Calculated properties

Cu2O(100) with 5.6×10¹⁴ cm⁻² bridging OH (copper native oxide model), reaction [C4H9O3P]H* + MoCl5 → [C4H9O3P]MoCl4* + HCl at a full inhibitor layer of butylphosphonic acid (bound by BuPO3H2 + OH* → PC4H10O3* + H2O; 5.6 per nm²), less one molecule per cell,, 1.43 nm² supercell, gas pressure 10 Pa by transition-state theory on r2SCAN+rVV10 (remark: not checked against measurements; from a constrained structure, not a true saddle; its electronic state is in doubt; the adsorbed precursor is ionized, so this holds only at about one per cell; the reference layer relaxed to a lower form; the true top may be higher; with estimated vibrations) → log10 of the net rate per site in s⁻¹, ignoring competing reactions (250 °C) -7.1, log10 of the net rate per site in s⁻¹, ignoring competing reactions (400 °C) -5.7, log10 of the net rate per site in s⁻¹, ignoring competing reactions (550 °C) -4.8
aminated monoclinic HfO2(001), with 3.8 bridging NH2 and 3.8 bridging OH per nm², reaction aniline → NHPh* + H* (by N-H scission), 1.06 nm² cell, gas at 10 Pa by transition-state theory on HSE06-D3(BJ)//r2SCAN+rVV10 (remark: r2SCAN+rVV10 missed its lab check on sticking probabilities; the product can fall back, so it assumes a further step that takes 1 s; the slab has a lower form; with estimated vibrations) → log10 of the net rate per site in s⁻¹, ignoring competing reactions (150 °C) -7.3, log10 of the net rate per site in s⁻¹, ignoring competing reactions (250 °C) -8.5, log10 of the net rate per site in s⁻¹, ignoring competing reactions (350 °C) -9.4, log10 of the net rate per site in s⁻¹, ignoring competing reactions (450 °C) -10.0
Cu (111), bare, reaction Ru(EtCp)2 → C14H17Ru* + H* (by C-H scission; Ru(EtCp)2 = bis(ethylcyclopentadienyl)ruthenium) at a full inhibitor layer of hexafluoroacetylacetone (enol) (bound by Hhfac → C5HO2F6* + ½ H2; 2.7 per nm²), 1.48 nm² supercell, gas pressure 10 Pa by transition-state theory on r2SCAN+rVV10 (remark: not checked against measurements; assumes that the H is carried off; the inhibitors move aside, over an unknown barrier; with estimated vibrations) → log10 of the net rate per site in s⁻¹, ignoring competing reactions (150 °C) -8.7, log10 of the net rate per site in s⁻¹, ignoring competing reactions (250 °C) -7.2, log10 of the net rate per site in s⁻¹, ignoring competing reactions (350 °C) -6.1
amorphous Al2O3 with 7.2 OH/nm², reaction [C6H5N]H* + Hf(NMe2)4 → [C6H5N]Hf(NMe2)3* + HNMe2 (Hf(NMe2)4 = tetrakis(dimethylamido)hafnium) at a full inhibitor layer of aniline (bound by aniline + OH* → C6H6N* + H2O; 4.5 per nm²), less one molecule per cell,, 1.11 nm² supercell, gas pressure 10 Pa by transition-state theory on optB88-vdW//r2SCAN+rVV10 (remark: not checked against measurements; one patch of a glass that a learned potential made; the slab has a lower form; with estimated vibrations) → log10 of the net rate per site in s⁻¹, ignoring competing reactions (150 °C) -16.6, log10 of the net rate per site in s⁻¹, ignoring competing reactions (250 °C) -14.7, log10 of the net rate per site in s⁻¹, ignoring competing reactions (350 °C) -13.3
TiN(100) (clean surface), reaction Ru(EtCp)(dmpd) → Ru(EtCp)* + dmpd* (Ru(EtCp)(dmpd) = (2,4-dimethylpentadienyl)(ethylcyclopentadienyl)ruthenium) at a full inhibitor layer of butanethiol (bound by BuSH → C4H9S* + ½ H2; 5.6 per nm²), 1.78 nm² supercell, gas pressure 10 Pa by transition-state theory on optB88-vdW//r2SCAN+rVV10 (remark: not checked against measurements; a surface atom is drawn up, over an unknown barrier; from a constrained structure, not a true saddle; its electronic state is in doubt; the final products' energy is unknown; the inhibitors move aside, over an unknown barrier; the reference layer relaxed to a lower form; the top may be a constrained point on the way into the layer; with estimated vibrations) → log10 of the net rate per site in s⁻¹, ignoring competing reactions (150 °C) -92.5, log10 of the net rate per site in s⁻¹, ignoring competing reactions (250 °C) -75.1, log10 of the net rate per site in s⁻¹, ignoring competing reactions (350 °C) -63.2
amorphous TiO2 with 4.1 OH per nm², carrying the product of O-H* + Ru(EtCp)2 → O-Ru(EtCp)* + EtCpH, reaction Ru(EtCp)* + H2 → RuH* + EtCpH, 1.46 nm² cell, gas at 10 Pa by transition-state theory on r2SCAN+rVV10 (remark: not checked against measurements; a lower path may exist; includes a rearrangement of the surface; one patch of a glass that a learned potential made; other bonds change too; the adsorbed molecule has a nearly broken bond; the saddle may be that of another motion; with estimated vibrations) → log10 of the net rate per site in s⁻¹, ignoring competing reactions (150 °C) -41.4, log10 of the net rate per site in s⁻¹, ignoring competing reactions (250 °C) -33.0, log10 of the net rate per site in s⁻¹, ignoring competing reactions (350 °C) -27.3, log10 of the net rate per site in s⁻¹, ignoring competing reactions (450 °C) -23.2
amorphous Ta2O5 with 4.7 OH/nm², reaction O-H* + Hf(NMe2)4 → O-Hf(NMe2)3* + HNMe2 (Hf(NMe2)4 = tetrakis(dimethylamido)hafnium) at a full inhibitor layer of acetylacetone (enol) (bound by Hacac + OH* → C5H7O2* + H2O; 3.1 per nm²), less one molecule per cell,, 1.27 nm² supercell, gas pressure 10 Pa by transition-state theory on HSE06-D3(BJ)//r2SCAN+rVV10 (remark: not checked against measurements; one patch of a glass that a learned potential made; other bonds change too; the slab has a lower form; with estimated vibrations) → log10 of the net rate per site in s⁻¹, ignoring competing reactions (150 °C) 4.1, log10 of the net rate per site in s⁻¹, ignoring competing reactions (250 °C) 4.1, log10 of the net rate per site in s⁻¹, ignoring competing reactions (350 °C) 4.0
Ru(0001)-(2×2)-O (0.25 ML, hcp sites), reaction MoO2Cl2 → MoOCl2* + O*, 1.01 nm² supercell, gas pressure 10 Pa by transition-state theory on rev-vdW-DF2//r2SCAN+rVV10 (remark: this method missed its lab check on sticking probabilities; a higher saddle may lie on the way; the product can fall back, so it assumes a further step that takes 1 s; with estimated vibrations) → log10 of the net rate per site in s⁻¹, ignoring competing reactions (150 °C) -4.5, log10 of the net rate per site in s⁻¹, ignoring competing reactions (250 °C) -3.5, log10 of the net rate per site in s⁻¹, ignoring competing reactions (350 °C) -2.9, log10 of the net rate per site in s⁻¹, ignoring competing reactions (450 °C) -3.1
bare Co(0001), reaction [C2H3O2]* + HfCl4 → Cl* + [C2H3O2]HfCl3* at a full inhibitor layer of acetic acid (bound by AcOH → C2H3O2* + ½ H2; 6.8 per nm²), 1.47 nm² cell, gas at 10 Pa by transition-state theory on optB88-vdW//r2SCAN+rVV10 (remark: not checked against measurements; from a constrained structure, not a true saddle; the product can fall back, so it assumes a further step that takes 1 s; the top may be a constrained point on the way into the layer; with estimated vibrations) → log10 of the net rate per site in s⁻¹, ignoring competing reactions (150 °C) 2.0, log10 of the net rate per site in s⁻¹, ignoring competing reactions (250 °C) -0.8, log10 of the net rate per site in s⁻¹, ignoring competing reactions (350 °C) -2.6
wurtzite CoO(0001) with 5.7 bridging OH per nm² (a model of cobalt's native oxide), reaction [C6H6N]* + Hf(NMe2)4 → NMe2* + [C6H6N]Hf(NMe2)3 (Hf(NMe2)4 = tetrakis(dimethylamido)hafnium) at a full inhibitor layer of aniline (bound by aniline + OH* → C6H6N* + H2O; 3.6 per nm²), less one molecule per cell,, 1.40 nm² cell, gas at 10 Pa by transition-state theory on optB88-vdW//r2SCAN+rVV10 (remark: not checked against measurements; a higher saddle may lie on the way; from a constrained structure, not a true saddle; in the adsorbed product the ligand only bridges to the surface; the products lie above the transition state; the top may be a constrained point on the way into the layer; this method nearly closes the oxide's gap; with estimated vibrations) → log10 of the net rate per site in s⁻¹, ignoring competing reactions (150 °C) -0.3, log10 of the net rate per site in s⁻¹, ignoring competing reactions (250 °C) 0.2, log10 of the net rate per site in s⁻¹, ignoring competing reactions (350 °C) 0.4
amorphous Si3N4 with surface densities of 4.3 NH2 and 4.3 NH per nm², reaction [C5H7O2]* + Mo(NtBu)2(NMe2)2 → NMe2* + [C5H7O2]Mo(NtBu)2(NMe2) (Mo(NtBu)2(NMe2)2 = bis(tert-butylimido)bis(dimethylamido)molybdenum) at a full inhibitor layer of acetylacetone (enol) (bound by Hacac + NH2* → C5H7O2* + NH3; 3.4 per nm²), less one molecule per cell,, 1.16 nm² supercell, gas pressure 10 Pa by transition-state theory on ωB97M-V//r2SCAN+rVV10 (remark: not checked against measurements; crowded by its periodic images; from a constrained structure, not a true saddle; its edge-sharing tetrahedra may be unusually reactive; one patch of a glass that a learned potential made; the final products' energy is unknown; the slab has a lower form; with estimated vibrations) → log10 of the net rate per site in s⁻¹, ignoring competing reactions (150 °C) -47.4, log10 of the net rate per site in s⁻¹, ignoring competing reactions (250 °C) -39.3, log10 of the net rate per site in s⁻¹, ignoring competing reactions (350 °C) -33.8
amorphous SiO2 with 4.1 OH per nm², reaction O-H* + InCp → O-In* + CpH (InCp = (cyclopentadienyl)indium) at a full inhibitor layer of (dimethylamino)trimethylsilane (bound by SiMe3(NMe2) + H* → SiC3H9* + C2H7N; 2.8 per nm²), less one molecule per cell,, 1.45 nm² cell, gas at 10 Pa by transition-state theory on r2SCAN+rVV10 (remark: not checked against measurements; one patch of a glass that a learned potential made; the slab has a lower form; with estimated vibrations) → log10 of the net rate per site in s⁻¹, ignoring competing reactions (150 °C) -2.5, log10 of the net rate per site in s⁻¹, ignoring competing reactions (250 °C) -1.9, log10 of the net rate per site in s⁻¹, ignoring competing reactions (350 °C) -1.5
native oxide of tungsten, modeled as amorphous WO3 with 4.1 OH per nm², reaction O-H* + MoO2Br2 → O-MoO2Br* + HBr, 1.46 nm² supercell, gas pressure 10 Pa by transition-state theory on rev-vdW-DF2//r2SCAN+rVV10 (remark: this method missed its lab check on sticking probabilities; one patch of a glass that a learned potential made) → log10 of the net rate per site in s⁻¹, ignoring competing reactions (150 °C) -1.1, log10 of the net rate per site in s⁻¹, ignoring competing reactions (250 °C) -1.2, log10 of the net rate per site in s⁻¹, ignoring competing reactions (350 °C) -1.2, log10 of the net rate per site in s⁻¹, ignoring competing reactions (450 °C) -1.1
W (110), bare, reaction MoCp2H2 → MoH(C5H5)2* + H* (MoCp2H2 = bis(cyclopentadienyl)dihydridomolybdenum), 1.13 nm² supercell, gas pressure 10 Pa by transition-state theory on rev-vdW-DF2//r2SCAN+rVV10 (remark: this method missed its lab check on sticking probabilities; assumes that the H is carried off; the adsorbed molecule has a nearly broken bond) → log10 of the net rate per site in s⁻¹, ignoring competing reactions (150 °C) 4.2, log10 of the net rate per site in s⁻¹, ignoring competing reactions (250 °C) 4.2, log10 of the net rate per site in s⁻¹, ignoring competing reactions (350 °C) 4.1, log10 of the net rate per site in s⁻¹, ignoring competing reactions (450 °C) 4.1
amorphous InGaZnO4 with 6.9 OH per nm², reaction O-H* + HfCl4 → O-HfCl3* + HCl at a full inhibitor layer of (dimethylamino)trimethylsilane (bound by SiMe3(NMe2) + H* → SiC3H9* + C2H7N; 3.4 per nm²), less one molecule per cell,, 1.16 nm² cell, gas at 10 Pa by transition-state theory on ωB97M-V//r2SCAN+rVV10 (remark: not checked against measurements; from a constrained structure, not a true saddle; one patch of a glass that a learned potential made; the rate leaves out the wait in a deeper state, so may be far too fast; the slab has a lower form; the top may be a constrained point on the way into the layer; with estimated vibrations) → log10 of the net rate per site in s⁻¹, ignoring competing reactions (150 °C) 2.1, log10 of the net rate per site in s⁻¹, ignoring competing reactions (250 °C) 1.6, log10 of the net rate per site in s⁻¹, ignoring competing reactions (350 °C) 1.3
Mo (110), bare, reaction TaCl5 → TaCl4* + Cl* at a full inhibitor layer of butanethiol (bound by BuSH → C4H9S* + ½ H2; 5.9 per nm²), 1.54 nm² supercell, gas pressure 10 Pa by transition-state theory on rev-vdW-DF2//r2SCAN+rVV10 (remark: not checked against measurements; from a constrained structure, not a true saddle; its electronic state is in doubt; the final products' energy is unknown; the inhibitors move aside, over an unknown barrier; the top may be a constrained point on the way into the layer; with estimated vibrations) → log10 of the net rate per site in s⁻¹, ignoring competing reactions (250 °C) -28.2, log10 of the net rate per site in s⁻¹, ignoring competing reactions (400 °C) -22.1, log10 of the net rate per site in s⁻¹, ignoring competing reactions (550 °C) -18.2
AlN(0001) surface terminated by NH2 on three quarters of the top Al and by NH3 on the remaining quarter, reaction N-H* + MoO2Br2 → N-MoOBr2(OH)*, 1.00 nm² supercell, gas pressure 10 Pa by transition-state theory on optB88-vdW//r2SCAN+rVV10 (remark: r2SCAN+rVV10 missed its lab check on sticking probabilities; a lower path may exist; a proton moves first, over the path's highest saddle; includes a surface proton's move; other bonds change too; the polar slab has an unscreened field; the product can fall back, so it assumes a further step that takes 1 s; with estimated vibrations) → log10 of the net rate per site in s⁻¹, ignoring competing reactions (150 °C) -3.7, log10 of the net rate per site in s⁻¹, ignoring competing reactions (250 °C) -5.8, log10 of the net rate per site in s⁻¹, ignoring competing reactions (350 °C) -7.2, log10 of the net rate per site in s⁻¹, ignoring competing reactions (450 °C) -8.2
bare WC(0001), ending in W, reaction MoOCl4 → MoOCl3* + Cl*, 0.88 nm² cell, gas at 10 Pa by transition-state theory on r2SCAN+rVV10 (remark: this method missed its lab check on sticking probabilities; an upper limit; no saddle was found) → log10 of the net rate per site in s⁻¹, ignoring competing reactions (150 °C) 4.2, log10 of the net rate per site in s⁻¹, ignoring competing reactions (250 °C) 4.2, log10 of the net rate per site in s⁻¹, ignoring competing reactions (350 °C) 4.1, log10 of the net rate per site in s⁻¹, ignoring competing reactions (450 °C) 4.1
H-terminated Si(100)-(2×1), one H per surface dimer atom, reaction Si-H* + GeCl4 → Si-Cl* + GeHCl3, 1.18 nm² supercell, gas pressure 10 Pa by transition-state theory on HSE06-D3(BJ)//r2SCAN+rVV10 (remark: r2SCAN+rVV10 missed its lab check on sticking probabilities) → log10 of the net rate per site in s⁻¹, ignoring competing reactions (150 °C) -10.8, log10 of the net rate per site in s⁻¹, ignoring competing reactions (250 °C) -8.6, log10 of the net rate per site in s⁻¹, ignoring competing reactions (350 °C) -7.1, log10 of the net rate per site in s⁻¹, ignoring competing reactions (450 °C) -6.0
Pt (111), bare, reaction Hf(NMe2)4 → C8H23HfN4* + H* (by C-H scission; Hf(NMe2)4 = tetrakis(dimethylamido)hafnium) at a full inhibitor layer of (dimethylamino)trimethylsilane (bound by SiMe3(NMe2) → SiC5H14N* + ½ H2; 1.8 per nm²), less one molecule per cell,, 1.67 nm² supercell, gas pressure 10 Pa by transition-state theory on optB88-vdW//r2SCAN+rVV10 (remark: not checked against measurements; assumes that the H is carried off; with estimated vibrations) → log10 of the net rate per site in s⁻¹, ignoring competing reactions (150 °C) 4.0, log10 of the net rate per site in s⁻¹, ignoring competing reactions (250 °C) 4.1, log10 of the net rate per site in s⁻¹, ignoring competing reactions (350 °C) 4.0
Si0.5Ge0.5(100)(2×1) at 1 ML H coverage (one H on each dimer atom), reaction Si-H* + SiMe3(NMe2) → Si-SiMe3* + HNMe2 (SiMe3(NMe2) = (dimethylamino)trimethylsilane), 1.22 nm² supercell, gas pressure 10 Pa by transition-state theory on HSE06-D3(BJ)//r2SCAN+rVV10 (remark: r2SCAN+rVV10 missed its lab check on sticking probabilities; one random arrangement of the alloy; with estimated vibrations) → log10 of the net rate per site in s⁻¹, ignoring competing reactions (150 °C) -10.9, log10 of the net rate per site in s⁻¹, ignoring competing reactions (250 °C) -9.2, log10 of the net rate per site in s⁻¹, ignoring competing reactions (350 °C) -8.0, log10 of the net rate per site in s⁻¹, ignoring competing reactions (450 °C) -7.1
hydroxylated m-ZrO2(-111) surface (4.5 bridging OH/nm²), reaction O-H* + MoO2Cl2 → O-MoO2Cl* + HCl at a full inhibitor layer of butylphosphonic acid (bound by BuPO3H2 + OH* → PC4H10O3* + H2O; 4.5 per nm²), 1.33 nm² supercell, gas pressure 10 Pa by transition-state theory on ωB97M-V//r2SCAN+rVV10 (remark: not checked against measurements; from a constrained structure, not a true saddle; the final products' energy is unknown; the reference layer relaxed to a lower form; with estimated vibrations) → log10 of the net rate per site in s⁻¹, ignoring competing reactions (250 °C) -31.5, log10 of the net rate per site in s⁻¹, ignoring competing reactions (400 °C) -24.8, log10 of the net rate per site in s⁻¹, ignoring competing reactions (550 °C) -20.6